Crystal; System; Functional; Remark; Result
amorphous In-Ga-Zn-O (In:Ga:Zn = 2:2:1); "O atom (bonded to 2 In and 1 Zn; 3.06 Å from the defect) at interstitial H (charge -1; as H on metal; nearest metals Zn at 1.6 Å, In at 2.3 Å, In at 2.6 Å, Ga at 3.4 Å and In at 3.6 Å)"; DFT-r2SCAN; "such values missed their lab check; a learned potential made the glass; usually not the lowest form at this charge"; "¹⁷O quadrupolar coupling constant C_Q 3.77 MHz; quadrupolar asymmetry parameter η_Q 0.46"
lanthanum-doped wurtzite GaN (16.7% of cation sites); (0001) film, -1% epitaxial strain, one Ga40La8N48 SQS supercell, single-domain state; DFT (LDA); not checked against measurements; "second-order elastic constant C11 273 GPa; second-order elastic constant C12 142 GPa; second-order elastic constant C13 113 GPa; second-order elastic constant C33 298 GPa; second-order elastic constant C44 62 GPa"
amorphous Ta2O5 with 4.7 OH per nm²; "Al atom (in C2H6Al; bonded to 2 C, and to 2 O of the surface) of the adsorbed product of the step O-H* + AlMe3 → O-AlMe2* + CH4, coverage 0.79 per nm²"; PBEsol ΔSCF on r²SCAN+rVV10 geometries; "its lab check passed, but had no case like this; one small patch, and a learned potential made the glass; the surface is metastable, as it has a lower form; its calibration, in a metal, may not carry over; the product may have lower forms"; Al 2p3/2 BE (vs. E_vac of the adsorbate-free surface, one-point calibration to experiment) 77.08 eV
ZrO2:La (monoclinic P21/c, 12.5 cat.% La, compensating V_O at 3.12% of O sites, dopants sequentially filling adjacent cation planes ⊥ polar-phase c axis); Zr28La4O62 periodic cell, no epitaxial constraint, relaxed lattice; r²SCAN+rVV10; -; "density 5.885 g/cm³; effective polar vibrational mode frequency 313 cm⁻¹"
(111) twin boundary of monoclinic HfO2; -; DFT-HSE06; not checked against measurements; γ_GB 1.054 J/m2
amorphous SiO2 with 4.1 OH per nm²; band of the antisymmetric Si-O stretch of O bonded to two Si (one mode per cell) at the reacting site after the step O-H* + SiMe3(OEt) → O-SiMe3* + EtOH, 1.5 nm² cell; rev-vdW-DF2; "such values missed their lab check in r2SCAN+rVV10; one small patch, and a learned potential made the glass; the product may have lower forms"; harmonic frequency 1011 cm⁻¹
gas-phase dissociation AlH3(thf) → AlH3 + THF; thf: tetrahydrofuran; PBE0-D3(BJ)//ωB97X-D3(BJ); not checked against measurements; BDE(0 K) 1.04 eV
elementary step CHCCHCHCHCHO* + O* → CHCCHCCHCHO* + OH* on Ru(0001); -; rev-vdW-DF2; this method missed its lab check; activation energy relative to the separately adsorbed reactants 1.52 eV
gas-phase electron–TeO2 collision process yielding the TeO⁺ fragment ion, a neutral O atom and 2 free electrons; -; PBE0-D3(BJ)//ωB97X-D3(BJ); not checked against measurements; 0 K thermochemical threshold energy 12.95 eV
product complex for the gas-phase abstraction reaction PtCl2(CO)2 + H → PtCl(CO)2 + HCl; spin multiplicity 2; ωB97X-D3(BJ); -; "ΔS(298 K, 1 bar) relative to separated reactants -47.0 J/(mol K); Hirshfeld fragment charge (first reactant) -0.10 e; spin density summed over the first reactant's atoms 1.00"
hydrogenated a-SiC containing 42 atom % H (Si40C44H60 supercell); reaction Si-CH3 + NH3 → Si-NH2 + CH4 of one molecule with one Si-CH3 bond, at a representative 1.89 Å Si–C bond, with the attacked Si coordinated by 4 C, and the leaving C by 3 H and 1 Si at 104°, 109° and 122° to that bond; transition-state theory on r²SCAN+rVV10; "not checked against measurements; the glass is a bond-switching model; no tunnelling or back reaction"; "decadic logarithm of the kinetic prefactor in s⁻¹ with the zero-point vibrational term at 25 °C 12.3; intrinsic rate constant at 400 °C with the molecule in place at the bond (log10 of the value in s⁻¹) -9.2; common logarithm of the rate per bond in s⁻¹ at sorption equilibrium with 1 bar of gas at 400 °C -12.8; decadic logarithm of the kinetic prefactor in s⁻¹ with the zero-point vibrational term at 400 °C 11.4; intrinsic rate constant at 900 °C with the molecule in place at the bond (log10 of the value in s⁻¹) -0.8; common logarithm of the rate per bond in s⁻¹ at sorption equilibrium with 1 bar of gas at 900 °C -5.0"
CHF2OCF2 + F channel of gas-phase CF3OCHF2 dissociation; parent molecule: difluoromethyl trifluoromethyl ether; B2GP-PLYP-D3(BJ)//ωB97X-D3(BJ); not checked against measurements; BDE(0 K) 5.31 eV